First-principles data

β-ZrF4(-111) slab, reaction Zr* + F* + H2(g) → ZrH* + HF(g) at a top Zr atom (originally bonded to 6 F), simulation cell with a 1.80 nm² cross-section parallel to the surface / RPBE//r²SCAN+rVV10 (remark: not checked against measurements) / reaction energy of the ligand's uptake: 1.98 eV
fluorinated m-HfO2(-111) with 18.3 F/nm², reaction HfBr2* + F* + SiBr4(g) → HfBr3* + SiFBr3(g) at a top Hf atom (originally bonded to 6 F; already out on the surface, 6.3 Å from its lattice site), reconstructed surface, 1.31 nm² cell / HSE06-D3(BJ)//r²SCAN+rVV10 (remark: not checked against measurements; the surface has many rebuilt forms, and lower ones may exist; the surface is metastable, as it has a lower form) / reaction energy of the ligand's uptake: -0.28 eV